| formula | system | functional | result |
|---|---|---|---|
| GaN in the flat-layer P6_3/mmc-type hexagonal structure (planarity imposed), with Zn on 8.33% and Hf on 8.33% of cation sites | on a wurtzite-phase (0001) template at 0% epitaxial strain, single quasirandom Ga40Zn4Hf4N48 supercell | r²SCAN+rVV10 | effective number of nearest neighbors of Ga 3.1; mean bond length of gallium atoms 1.858 Å; effective number of nearest neighbors of Zn 3.0; mean bond length of zinc atoms 1.912 Å; effective number of nearest neighbors of Hf 4.0; mean bond length of hafnium atoms 2.023 Å |
| GaN in the flat-layer P6_3/mmc-type hexagonal structure (planarity imposed), with Be on 4.17% and Si on 4.17% of cation sites | relaxed lattice parameters and positions (zero stress), one Ga44Be2Si2N48 SQS, no configurational averaging | r²SCAN+rVV10 | effective number of nearest neighbors of Ga 3.5; mean bond length of gallium atoms 1.929 Å; effective number of nearest neighbors of Be 3.0; mean bond length of beryllium atoms 1.728 Å; effective number of nearest neighbors of Si 3.5; mean bond length of silicon atoms 1.784 Å |